compound	system	theory	remark	result
gas-phase dissociation Hf(SiH3)(OMe)3⁻ → Hf(OMe)3 + SiH3⁻	-	ωB97M-V//ωB97X-D3(BJ)	not checked against measurements; the ion is at best metastable; a dipole-bound anion wouldn't show in this basis	E_diss at 0 K 1.31 eV
amorphous phase of In-Ga-Zn-O with 3:1:1 cation stoichiometry	O atom (bonded to 1 In, 1 Ga and 1 Zn; 3.24 Å from the defect) at an O vacancy holding one H (charge -1; as H on metal; the missing O was bonded to 2 In and 1 Zn; nearest metals Ga at 1.1 Å, Zn at 1.8 Å, Zn at 2.0 Å, In at 3.3 Å and Zn at 3.4 Å)	HSE06 on r2SCAN geometries	such values missed their lab check; a learned potential made the glass; it may ionize in a larger cell; metals trap two of the electrons, and in HSE06 such forms are almost never as stable as charge +1	NQCC C_Q for ¹⁷O 5.03 MHz
reaction 2 Ni(acac)2(g) + SiHCl3(g) + 3 H2(g) → Ni2Si(s) + 4 CH3C(O)CHCCH2(g) + 3 HCl(g) + 4 H2O(g)	acac: acetylacetonate	RPBE//rev-vdW-DF2	this method missed its lab check, putting depositions too far uphill	reaction energy without zero-point or thermal corrections 5.91 eV; reaction Gibbs energy at 200 °C with all gaseous species at partial pressures of 1 bar 1.05 eV; reaction Gibbs energy at 300 °C with all gaseous species at partial pressures of 1 bar 0.08 eV; reaction Gibbs energy at 400 °C with all gaseous species at partial pressures of 1 bar -0.89 eV
the reaction Rh(CH2CHCH2)2* + H* → Rh(CH2CHCH2)* + CH3CHCH2* on Rh(111)	-	harmonic transition-state theory on optB88-vdW//rev-vdW-DF2	the same calculation in rev-vdW-DF2 missed its lab check on barriers; the saddle is only one stage's, and another may be higher; DFT didn't follow the whole path	log10(k_f/s⁻¹) at 200 °C, per site at unit coverages 3.4; log10(k_f/s⁻¹) at 300 °C, per site at unit coverages 5.1; log10(k_f/s⁻¹) at 400 °C, per site at unit coverages 6.4; base-10 logarithm of the per-site reverse rate constant in s⁻¹ at 300 °C and unit coverages 6.3
the reaction C2H4* + O* → CH2CH* + OH* on Mo(321)	-	rev-vdW-DF2	this method missed its lab check	E_TS − E_IS, with the reactants adsorbed separately as the initial state 1.28 eV
gaseous SbCl2(NMe2)	name: dichloro(dimethylamido)antimony	ωB97M-V//ωB97X-D3(BJ)	-	Sb 5p contribution to the orbital occupied by the extra electron at the optimized anion geometry 75 %; Cl 3p contribution to the orbital occupied by the extra electron at the optimized anion geometry 12 %; N 2p contribution to the orbital occupied by the extra electron at the optimized anion geometry 9 %; root-mean-square orbital radius r_rms of the excess electron (relaxed anion) 2.0 angstrom
amorphous phase of In-Ga-Zn-O with 1:1:2 cation stoichiometry	11 O atoms (those within 4 Å of the defect) at an O vacancy holding one H (charge -1; as H on metal; the missing O was bonded to 1 Ga and 2 Zn; nearest metals Ga at 1.8 Å, Zn at 2.0 Å, Zn at 2.6 Å, Zn at 3.2 Å and Zn at 3.7 Å)	r2SCAN	not checked against measurements; a learned potential made the glass; it may ionize in a larger cell; metals trap two of the electrons, and in HSE06 such forms are almost never as stable as charge +1; includes a lasting rearrangement of the glass; without the cell's charged background, about 0.2 eV higher per unit of positive charge	mean initial-state ΔE_B(O 1s) relative to the same atoms with no defect 0.18 eV
hexafluoroacetylacetone (enol) adsorbed on a free monolayer of MoS2, with one top S in 16 missing	molecularly adsorbed at 0.72 per nm²	r2SCAN+rVV10	-	E_def(surface) 0.00 eV; E_def(adsorbate) 0.01 eV; interaction energy between the distorted adsorbate and distorted surface -0.62 eV; nonlocal correlation contribution to the adsorption energy (dispersion) -0.46 eV
H at an interstitial site in amorphous In-Ga-Zn oxide (In:Ga:Zn = 5:1:6 at. ratio)	avg. over sites	r2SCAN	a learned potential made the glass; not checked against measurements	minimum one-hop energy barrier, proton to another O atom, q = +1 0.58 eV
β-silicon nitride	Si-on-N antisite, charge +2, spin 1/2, on the N site with 3 Si at a mean 1.73 Å, about C1 symmetry, nucleus: Si with 3 N at 1.69 to 1.72 Å and 1 Si at 2.21 Å, 2.21 Å from the atom with the most spin	HSE06	the isotropic part lacks core polarization	isotropic HFCC of ²⁹Si -20.4 MHz; b(²⁹Si) (A∥ = a + 2b) -4.25 MHz
bare silicon (001) wafer surface, 2×1 reconstructed	reaction SiH2(g) → SiH2* (addition to dangling bonds; the Si atom bridges the two sites) at the two atoms of one dimer (bare Ge and bare Ge), 2.36 nm² supercell	r2SCAN+rVV10	a structure isn't fully relaxed	zero-point energy correction to the reaction energy from the separated reactants to the product 0.16 eV
atomic nitrogen on the aluminum-terminated (110) face of γ-TiAl	-	rev-vdW-DF2	-	d(N_ads–Ti_surf), shortest 1.95 angstrom; d(N_ads–Al_surf), shortest 1.96 angstrom
[Ni(OH)(H2O)5]²⁺(aq)	octahedral, S = 3/2	B3LYP-D4/C-PCM with no outer waters	a ligand is largely a radical, so the oxidation state is only formal	maximum harmonic frequency ω_max 3815 cm-1
polar Pca2₁ phase of ZrO2 with 6.25 cat.% La and 6.25 cat.% Ta	(001) layer biaxially strained by 0%, one Zr28La2Ta2O64 quasirandom cell, no configurational averaging	r2SCAN+rVV10	-	La effective coordination number 6.9; average bond distance of La to its bonded neighbors 2.376 angstrom; Zr effective coordination number 6.7; average bond distance of Zr to its bonded neighbors 2.148 angstrom; Ta effective coordination number 6.5; average bond distance of Ta to its bonded neighbors 2.044 angstrom
F on O's site in amorphous Ga-Zn oxide (Ga:Zn = 5:1)	at an O site originally bonded to Ga at 1.79 Å, Ga at 1.88 Å, Ga at 1.91 Å, Fermi level at the conduction band minimum, against ½F2 and ½O2	HISS	a learned potential made the glass; not checked against measurements; one site in one model	E_f (q = +1) 1.36 eV; E_f (q = -1) -0.55 eV
gaseous V(vinyl)Cl3	name: trichloro(vinyl)vanadium	B2GP-PLYP-D3(BJ)//ωB97X-D3(BJ)	not checked against measurements; spin-contaminated	VDE (anion) 3.83 eV